{"formula": "Fe1 H1 O1 Se1", "sg": "Pm, monoclinic", "case": "-2% biaxial strain in the (010) plane", "xc": "GGA-PBEsol", "N(E) within ~0.2 eV of EF [states/eV per atom]": 0.475, "maximum local spin moment [μ_B]": 2.792, "elastic strain energy [meV/atom]": 2.792, "avg. in-plane stress (+ = tension) [GPa]": -1.681}
{"formula": "Pb2SnZnSe4", "sg": "P4/mmm", "case": "on the lattice of Pb2SnZnS4", "xc": "WC", "N(E) within ~0.2 eV of EF [states/eV per atom]": 0.112}
{"formula": "Sr2Mn4Si3Ge", "sg": "Amm2", "case": "at 6 GPa", "xc": "r²SCAN", "remark": "doubtful: the cells may be in different spin or electronic states, so their differences needn't come from the stated change", "N(E) within ~0.2 eV of EF [states/eV per atom]": 0.470, "spin polarization near the Fermi level [%]": -32.66, "maximum local spin moment [μ_B]": 2.551}
{"formula": "Pd1 Te5", "sg": "Cmmm, orthorhombic", "xc": "GGA-PBEsol", "remark": "doubtful", "N(E) within ~0.2 eV of EF [states/eV per atom]": 0.368}